Computed values

PrRh2B2 (space group Fddd, no. 70), (111) surface plane; RPBE; barrier to splitting adsorbed N2 in RPBE 0.93 eV; barrier to splitting gaseous N2 in RPBE 0.86 eV; energy of N2's fragments side by side in RPBE -1.32 eV; transition-state energy for splitting N2 in RPBE 0.84 eV; adsorption energy of whole N2 in RPBE -0.09 eV
PrRuSn (space group Pnma, no. 62), (101) surface plane; RPBE (remark: on (101), nearest to Ru); barrier to splitting adsorbed N2 in RPBE 1.84 eV; barrier to splitting gaseous N2 in RPBE 1.00 eV; energy of N2's fragments side by side in RPBE 0.29 eV; transition-state energy for splitting N2 in RPBE 1.00 eV